- Ni5Pt5Co2Fe4 [Amm2, #38], Ga_Pt (next to 2 Co, 4 Fe, 2 Ni and 4 Pt), site fraction 1/10: r2SCAN meta-GGA density of states within about 0.4 eV of the Fermi level 0.559 states/eV per atom, spin polarisation near the Fermi level -47.15 %, net spin moment of the cell 43.08 μB, largest spin moment on one atom 3.335 μB
- CuSbSnS4 [Imma, #74], P_Sb, site fraction 1/4: r2SCAN meta-GGA (remark: doubtful: this method may have relaxed the cell to another structure than the given one) density of states within about 0.4 eV of the Fermi level 0.180 states/eV per atom
- CoTa2 [I4/mcm, #140], W_Ta, site fraction 1/16: DFT (PBEsol) density of states within about 0.4 eV of the Fermi level 0.905 states/eV per atom
- PtSbSe [P213, #198], Bi_Sb, site fraction 1/16: HSE06 hybrid DFT density of states within about 0.4 eV of the Fermi level 0.343 states/eV per atom
- manganese aluminum [Pm-3m, #221], Co_Al, site fraction 1/16: r²SCAN+rVV10 density of states within about 0.4 eV of the Fermi level 0.508 states/eV per atom, spin polarisation near the Fermi level -34.04 %, net spin moment of the cell 54.57 μB, largest spin moment on one atom 3.473 μB
- Ni2Fe2Mn [P4/mmm, #123], Cr_Fe (next to 4 Fe, 4 Mn and 4 Ni), Cr doping level: 25%: r2SCAN meta-GGA (remark: doubtful) density of states within about 0.4 eV of the Fermi level 0.750 states/eV per atom, spin polarisation near the Fermi level -34.09 %, net spin moment of the cell 17.1 μB, largest spin moment on one atom 3.641 μB
- disilicon carbide [I41/amd, #141]: r2SCAN meta-GGA density of states within about 0.4 eV of the Fermi level 0.140 states/eV per atom
- FeAu2Ag6 [P-1]: r2SCAN meta-GGA density of states within about 0.4 eV of the Fermi level 0.375 states/eV per atom, spin polarisation near the Fermi level -31.78 %, largest spin moment on one atom 3.260 μB
- W2VCN2 [P-6m2, #187], Mo_W, site fraction 1/8: r2SCAN meta-GGA density of states within about 0.4 eV of the Fermi level 0.353 states/eV per atom
- Au8Cu4Bi [C2/m], neutral Au vacancy (site 2 of 4), 26-atom cell: SG4 density of states within about 0.4 eV of the Fermi level 0.368 states/eV per atom
- Mo3Cr2N5 [P-6m2], neutral C interstitial, 40-atom cell: MS-PBEl density of states within about 0.4 eV of the Fermi level 0.650 states/eV per atom
- AlZn3Ag3 [P63/m, #176]: r2SCAN meta-GGA density of states within about 0.4 eV of the Fermi level 0.225 states/eV per atom
- CoIrCaSi2 [I-4m2, #119], neutral Va_Si, calculated in a cell of 25 atoms: r²SCAN+rVV10 density of states within about 0.4 eV of the Fermi level 0.489 states/eV per atom
- Ta2CSe2 [C2/m, #12]: DFT-LDA density of states within about 0.4 eV of the Fermi level 0.214 states/eV per atom
- In2NiY6 [P-62m, #189]: vdW-DF3-opt1 density of states within about 0.4 eV of the Fermi level 1.365 states/eV per atom
- RuNbK2O6 [Fm-3m, #225], neutral Va_Ru, calculated in a cell of 40 atoms: r2SCAN meta-GGA (remark: doubtful) density of states within about 0.4 eV of the Fermi level 0.480 states/eV per atom
- AlGaCo2Ir2Ti2 [P-4m2, #115], Mg_Ti (site 1 of 2), site fraction 1/8: DFT (PBEsol) density of states within about 0.4 eV of the Fermi level 0.444 states/eV per atom, spin polarisation near the Fermi level 46.41 %, net spin moment of the cell 6.013 μB, largest spin moment on one atom 0.822 μB
- dipalladium silicide [P31m, #157]: BLYP density of states within about 0.4 eV of the Fermi level 0.229 states/eV per atom
- La8Ge5Bi [I-4], Si substituting for Ge (site 1 of 2), 1 in 10: HSE12s+SOC density of states within about 0.4 eV of the Fermi level 0.520 states/eV per atom
- Hf6NO [R-3, #148]: r²SCAN+SOC density of states within about 0.4 eV of the Fermi level 0.479 states/eV per atom
- AlMoSr2O6 [Fm-3m, #225], neutral Va_Al, calculated in a cell of 40 atoms: r2SCAN meta-GGA density of states within about 0.4 eV of the Fermi level 0.141 states/eV per atom, spin polarisation near the Fermi level 54.91 %, net spin moment of the cell 0.996 μB, largest spin moment on one atom 0.276 μB
- rhombohedral elemental bismuth [R-3m, #166], As_Bi, site fraction 1/32: DFT (PBEsol) (remark: doubtful) density of states within about 0.4 eV of the Fermi level 0.244 states/eV per atom
- SnGaMg6 [P4/mmm, #123], neutral C_i, calculated in a cell of 32 atoms: DFT-LDA density of states within about 0.4 eV of the Fermi level 0.367 states/eV per atom
- AgPdRb2F6 [I4/mmm, #139]: r2SCAN meta-GGA density of states within about 0.4 eV of the Fermi level 0.240 states/eV per atom